Computed values

Task: estimate the HSE06@PBE result for Hg3Zn5S8 (space group P3m1, No. 156).
Answer: calculated band gap 1.42 eV